1. rutile (TiO₂), Os dopant on a Ti site (Os_Ti), charge +1, spin 3/2, about D2h symmetry, nucleus: O with 1 Os at 1.94 Å and 2 Ti at 2.00 to 2.01 Å, 1.94 Å from the atom with the most spin, mean of 4 alike: r2SCAN on HSE06 geometries CQ(¹⁷O) -3.28 MHz, spin density integrated over the atom's Voronoi cell 0.154 electrons
2. fluorinated wurtzite ZnO (10-10) surface with an F coverage of 11.9 nm⁻², ligand transfer F* + AlF(CH3)2 → CH3* + AlF2(CH3), which hands CH3 to a top Zn atom (originally bonded to 4 F and 1 O), A = 1.34 nm² per surface cell: HSE06-D3(BJ)//r2SCAN+rVV10 (remark: r2SCAN+rVV10 missed its lab check on barriers; a higher saddle may lie on the way; the surface is metastable, as it has a lower form) reaction barrier with respect to the adsorbed reactant 0.64 eV, ΔETS (relative to the separated reactants) -1.05 eV, energy barrier of the back reaction from the adsorbed products 1.00 eV
3. diffusion of the interstitial B along the Σ11 (113)[1-10] symmetric tilt grain boundary in fluorite NiSi2: PBEsol (remark: not checked against measurements; some host atoms leave their sites in the lowest form) energy change on moving the defect from bulk NiSi₂ to the boundary (negative if energetically favourable) -3.16 eV
4. aqueous conversion of [Pb(C6H5O2)(H2O)2]⁺ (distorted seesaw, singlet, ligand bound by 1 phenolic O and 1 phenolic OH, protonated at coordinated phenolic O) to [Pb(C6H5O2)(H2O)4]⁺ (square pyramidal, singlet, ligand bound by 1 phenolic O, protonated at phenolic O), balanced by liquid water; ligand, in any protonation state: catecholate: PBE0-D3(BJ)/SMD//B3LYP-D4 with no outer waters (remark: not checked against measurements) standard Gibbs free energy change at 25 °C 18.4 kJ/mol